DFT results

derived from HSE06, and from the study of doping limits (r2SCAN+rVV10, against HSE06's band edges) gives Li2MgSnSe4 [Pmn2_1] a doping-limit window width of 1.11 eV.
derived from HSE06+D3, and from the study of doping limits (r2SCAN+rVV10, against HSE06's band edges) predicts that MgAl2Se2S2 [R-3m] has a doping-limit window width of 1.56 eV.
derived from HSE06, and from the study of doping limits (r2SCAN, against HSE06's band edges) predicts that LiAlSiC2 [P21/c] has a doping-limit window width of 0.91 eV.
derived from HSE06, and from the study of doping limits (r2SCAN, against HSE06's band edges) predicts that Mg3Al2Ge3P8 [P-4] has a doping-limit window width of 0.28 eV.
derived from HSE06, and from the study of doping limits (r2SCAN, against HSE06's band edges) gives Li3Y4AgSe2S6 [R-3m] a doping-limit window width of 0.14 eV.
derived from HSE06, and from the study of doping limits (r2SCAN+rVV10, against HSE06's band edges) gives NaSiSe2 [P2/c] a doping-limit window width of 0.69 eV.
derived from HSE06, and from the study of doping limits (r2SCAN, against HSE06's band edges) gives Mg3Zn5Pt4O16 [P2] a doping-limit window width of 1.47 eV.
derived from HSE06, and from the study of doping limits (r2SCAN, against HSE06's band edges) predicts that RhGeTe [Pbca] has a doping-limit window width of 1.49 eV.
derived from HSE06, and from the study of doping limits (r2SCAN+rVV10, against HSE06's band edges) gives KLa2AgTe4 [P2/m] a doping-limit window width of 0.54 eV.
derived from HSE06, and from the study of doping limits (r2SCAN, against HSE06's band edges) gives LuAg4Sc3S8 [R3m] a doping-limit window width of 0.58 eV.
derived from HSE06, and from the study of doping limits (r2SCAN+rVV10, against HSE06's band edges) gives MgCd4Se5 [I-4] a doping-limit window width of 2.55 eV.
derived from HSE06, and from the study of doping limits (r2SCAN, against HSE06's band edges) gives MgAl6GeP8 [Pm] a doping-limit window width of 0.39 eV.
derived from HSE06, and from the study of doping limits (r2SCAN, against HSE06's band edges) gives NaMg3Ga3Te8 [P-4] a doping-limit window width of 0.67 eV.
derived from HSE06, and from the study of doping limits (r2SCAN+rVV10, against HSE06's band edges) predicts that monoclinic diarsenic triselenide [P2_1/c] has a doping-limit window width of 1.84 eV.
derived from HSE06, and from the study of doping limits (r2SCAN, against HSE06's band edges) predicts that Cu4In3Si4BS16 [P-4] has a doping-limit window width of 0.00 eV.
derived from HSE06, and from the study of doping limits (r2SCAN, against HSE06's band edges) predicts that ordered Ba0.25Sr0.75O [Pm-3m] has a doping-limit window width of 3.89 eV.
derived from HSE06, and from the study of doping limits (r2SCAN, against HSE06's band edges) gives AgAuTeS3 [P2_1/m] a doping-limit window width of 1.35 eV.
derived from HSE06, and from the study of doping limits (r2SCAN+rVV10, against HSE06's band edges) gives sodium metaantimonite (NaSbO2) [C2/c] a doping-limit window width of 1.43 eV.
derived from HSE06, and from the study of doping limits (r2SCAN+rVV10, against HSE06's band edges) predicts that Tl2SrO2 [R-3m] has a doping-limit window width of 1.85 eV.
derived from HSE06, and from the study of doping limits (r2SCAN, against HSE06's band edges) gives hexaboron monoxide (B6O) [R-3m] a doping-limit window width of 5.12 eV.
derived from HSE06, and from the study of doping limits (r2SCAN, against HSE06's band edges) gives LiAlGe2P4 [I-4] a doping-limit window width of 0.65 eV.
derived from HSE06, and from the study of doping limits (r2SCAN, against HSE06's band edges) predicts that Ho3CuGeS7 [P6_3] has a doping-limit window width of 1.59 eV.
derived from HSE06, and from the study of doping limits (r2SCAN+rVV10, against HSE06's band edges) gives Mg17Sb4Te11 [Imm2] a doping-limit window width of 0.68 eV.
derived from HSE06, and from the study of doping limits (r2SCAN, against HSE06's band edges) predicts that Mg5InGa6Al3Te20 [C2] has a doping-limit window width of 0.77 eV.
derived from HSE06, and from the study of doping limits (r2SCAN+rVV10, against HSE06's band edges) gives Li6ZnSi3Te2Se8 [C2] a doping-limit window width of 0.58 eV.
derived from HSE06, and from the study of doping limits (r2SCAN, against HSE06's band edges) predicts that chalcopyrite magnesium silicon arsenide has a doping-limit window width of 1.70 eV.
derived from HSE06, and from the study of doping limits (r2SCAN+rVV10, against HSE06's band edges) predicts that Mg5InAl9Te20 [P1] has a doping-limit window width of 0.45 eV.
derived from HSE06, and from the study of doping limits (r2SCAN, against HSE06's band edges) gives KGaP2 [P2_12_12_1] a doping-limit window width of 1.90 eV.
derived from HSE06, and from the study of doping limits (r2SCAN, against HSE06's band edges) gives Mg3Ga3N5 [R3m] a doping-limit window width of -0.11 eV.
derived from HSE06, and from the study of doping limits (r2SCAN, against HSE06's band edges) predicts that Li2Mg2SiTeS4 [Imm2] has a doping-limit window width of 1.26 eV.